Simulation summary

Task: estimate the r2SCAN+D3(BJ) result for Ir2CuSn in Fm-3m.
Answer: energy of formation -0.05 eV per atom

Task: estimate the PET-OMat-S (machine-learned potential) result for orthorhombic Bi3Ga3InP in Pmm2.
Answer: energy of formation 0.02 eV per atom

Task: estimate the revTPSS result for orthorhombic As2BaGe2Rh4Sr in Amm2 (remark: doubtful: it includes the strain energy of another functional's geometry).
Answer: energy of formation -0.79 eV per atom

Task: estimate the PET-OMAD-S (machine-learned potential) result for cubic AlRu2Sc in Fm-3m.
Answer: energy of formation -0.54 eV per atom